{"formula": "AlH(N(CH3)2) on the Al-terminated Al3Ti(110) surface", "xc": "rev-vdW-DF2", "shortest adsorbate-to-substrate Al–Ti bond distance [angstrom]": 2.69, "shortest bond between an Al atom of the adsorbate and an Al atom of the surface [angstrom]": 2.81, "shortest adsorbate-to-substrate N–Al bond distance [angstrom]": 2.01, "adsorbate Al–N bond length [angstrom]": 1.99, "adsorbate C–N bond length [angstrom]": 1.48, "adsorbate Al–H bond length [angstrom]": 1.61}